Simulation summary

hybrid DFT (HSE06) predicts that the point defect Co(Al) in Al7ScN8 (#8) (an ordered alloy, on the 2a site with 4 N neighbours at a mean 1.91 Å) (remark: this method missed its lab check) has a highest stable charge state of 1 e and a q_min (lowest stable charge state) of -2 e.
LAK ΔSCF on r2SCAN geometries gives a Ga atom (neighbours O at 1.89, 1.92, 1.99 and 2.08 Å; H at 1.58 Å; nearest metal Zn at 2.88 Å; 1.58 Å from the defect) at an O vacancy holding two H (charge 0; as two H on metals; the missing O was bonded to 2 Ga and 1 Zn; nearest metals Ga at 1.9 Å, Zn at 1.9 Å, Ga at 2.2 Å, Ga at 2.8 Å and In at 3.6 Å) in amorphous In-Ga-Zn oxide (In:Ga:Zn = 2:1:1) (remark: not checked against measurements; a learned potential made the glass; includes a lasting rearrangement of the glass) a Ga 2p core-level shift (CLS) from the mean Ga binding energy in the pristine film of -0.29 eV.